Q: What does PBE give for HfZrTi2O8 (Pm) (+4.5% shear strain between [100] and [010])?
A: The average distance from each atom to its closest neighbor is 1.897 angstrom, the min. O–1NN distance is 1.799 angstrom and the maximum first-shell O–neighbour separation r_max is 2.188 angstrom.

Q: What does PBEsol give for Al3GaZnMgO8 (R3m) (under biaxial strain of -0.8% in the (0001) plane)?
A: The strain energy E_s is 1.753 meV/atom and the average in-plane normal stress (+ tensile, − compressive) is -3.318 GPa.

Task: estimate the PBEsol result for Zn4S3Se (P3m1).
Answer: mean atomic volume 20.0 Å³ per atom

Q: What does PBE give for Al2InSb3 (Cm) (ordered Cm structure with 44% unlike-atom pairs)?
A: The relative energy taking the Cm atomic ordering with 50% unlike-species pairs as zero is 4.609 meV/atom.